DFT results

Ag<sub>5</sub>BiF<sub>8</sub> in C2/m
functional: DFT (PBEsol)
volume per atom: 16.1 A^3/atom

CuPS in Pnma
functional: r2SCAN meta-GGA
volume per atom: 17.3 A^3/atom